First-principles data

Formula & Symmetry & Functional & Result \\
\hline
BaCaOS & P63mc & SevenNet-l3i5 (machine-learned potential) & G_H 16.55 GPa; E_VRH 44.36 GPa; C11 67.21 GPa; C12 31.70 GPa; C13 38.63 GPa; C33 63.22 GPa \\
RbMgP3O6 & R3 & MACE-MPA-0 (machine-learned potential) & G_H 9.98 GPa; E_VRH 26.75 GPa; C11 31.97 GPa; C12 19.40 GPa; C13 16.83 GPa; C33 109.5 GPa \\
Cs2RbTlF4 & P2/m & PBEsol & G_H 11.94 GPa; E_VRH 31.55 GPa; Poisson's ratio ν_H in the Hill approximation 0.321; longitudinal sound speed in the polycrystalline material 2.871 km s⁻¹; transverse elastic wave velocity in the polycrystal 1.474 km s⁻¹ \\
Cu4Si2S4TeSe & Cm & SevenNet-0 (machine-learned potential) & G_H 19.72 GPa; E_VRH 53.72 GPa; maximum zone-centre vibrational frequency of the computational cell 492.6 1/cm; formation energy referenced to the Imm2 phases of Cu2SiS2Se and Cu2SiS2Te 2.013 meV atom⁻¹; Poisson's ratio ν_H in the Hill approximation 0.362; longitudinal sound speed in the polycrystalline material 4.497 km s⁻¹ \\
TaTi3Sb2P2 & P3m1 & PET-OMat-S (machine-learned potential) & G_H 66.92 GPa; E_VRH 169.1 GPa; C11 183.8 GPa; C12 74.00 GPa; C13 94.25 GPa; C33 181.8 GPa \\
dicobalt boride & C2/m & SevenNet-0 (machine-learned potential) & G_H 101.9 GPa; E_VRH 270.4 GPa; Poisson's ratio ν_H in the Hill approximation 0.327; longitudinal sound speed in the polycrystalline material 6.976 km s⁻¹; transverse elastic wave velocity in the polycrystal 3.536 km s⁻¹; elastic Debye temperature θ_D 572.8 K \\
Lu2YAlO6 & R-3 & PET-MAD-S 1.6+D3(BJ) (machine-learned potential) & G_H 75.24 GPa; E_VRH 192.5 GPa; C11 333.0 GPa; C12 125.6 GPa; C13 55.09 GPa; C33 219.6 GPa \\
MoNiSi2 & P4/nmm & PET-OMAD-S (machine-learned potential) & G_H 102.1 GPa; E_VRH 261.2 GPa; C11 289.4 GPa; C12 186.6 GPa; C13 132.2 GPa; C33 299.3 GPa \\
Al2Se2S & Cm & HSE06+D3(BJ) & G_H 28.47 GPa; E_VRH 71.46 GPa; maximum zone-centre vibrational frequency of the computational cell 520.1 1/cm; formation energy referenced to the P3m1 phases of Al2Se3 and Al2S3 5.452 meV atom⁻¹; Poisson's ratio ν_H in the Hill approximation 0.255 \\
AgHg2GaTe4 & I-42m & PET-OMAD-S+D3(BJ) (machine-learned potential) & G_H 13.83 GPa; E_VRH 37.88 GPa; C11 59.78 GPa; C12 43.84 GPa; C13 42.73 GPa; C33 56.93 GPa \\
CdInPTe & R3m & PET-OMAD-S (machine-learned potential) & G_H 21.23 GPa; E_VRH 55.87 GPa; C11 82.57 GPa; C12 34.92 GPa; C13 30.77 GPa; C33 97.93 GPa \\
Ti6PtPd & Pm-3 & PET-OMAD-S (machine-learned potential) & G_H 63.83 GPa; E_VRH 166.5 GPa; C11 226.9 GPa; C12 99.20 GPa; C44 63.82 GPa; Poisson's ratio ν_H in the Hill approximation 0.304 \\
CdZn2HgSe3Te & Cm & PBEsol & G_H 18.63 GPa; E_VRH 49.98 GPa; maximum zone-centre vibrational frequency of the computational cell 202.8 1/cm; formation energy referenced to the Cm phases of CdZn3Se3Te and CdHg3Se3Te 1.439 meV atom⁻¹; Poisson's ratio ν_H in the Hill approximation 0.342; longitudinal sound speed in the polycrystalline material 3.510 km s⁻¹ \\
TiSi3C4 & Amm2 & GFN1-xTB (tight binding) & G_H 95.91 GPa; E_VRH 244.9 GPa; Poisson's ratio ν_H in the Hill approximation 0.277; longitudinal sound speed in the polycrystalline material 9.700 km s⁻¹; transverse elastic wave velocity in the polycrystal 5.387 km s⁻¹ \\
Sn2TiS2Se4 & P-3m1 & rVV10 & G_H 17.52 GPa; E_VRH 45.12 GPa; C11 102.9 GPa; C12 28.72 GPa; C13 16.22 GPa; C33 36.00 GPa \\
Ba6SnGeO2 & Fm-3m & PBEsol & G_H 27.35 GPa; E_VRH 67.27 GPa; maximum zone-centre vibrational frequency of the computational cell 301.7 1/cm; Poisson's ratio ν_H in the Hill approximation 0.230; longitudinal sound speed in the polycrystalline material 3.705 km s⁻¹; transverse elastic wave velocity in the polycrystal 2.194 km s⁻¹ \\